Simulation summary

With DFT (r2SCAN), we obtain for Ge_Al at the (110) APB in RuAl (Pm-3m, no. 221) (with a shift of 1/2[1-11], after sliding sideways from the ideal structure) a Bader charge on Ge at the site closest to the fault plane of 0.14 e, a shortest interatomic distance from Ge at the site adjacent to the fault plane (closest site) of 2.5 Å, a shortest interatomic distance to Ge at a site far from the fault of 2.554 Å and a relaxation volume far from the fault of 0.1 Å3.
Calculations on the vacancy (V_Ge) in Ge (at the measured lattice, charge 0, atom: Ge with 3 Ge at 2.52 to 2.53 Å, 2.0 Å from the defect) with DFT (r2SCAN) (remark: the ground state's spin is unsure) yield a ground-state partial charge on germanium from Bader analysis of 0.03 e and a Δq_Bader(Ge) relative to the pristine bulk of 0.03 e.